Computed values

SCAN predicts that HfTiV2O8 in P1 (remark: doubtful: it includes the strain energy of another functional's geometry) has an energy of mixing ΔE_mix (reference states: HfVO₄ and TiVO₄, both in space group Pc) of 11.69 meV per atom.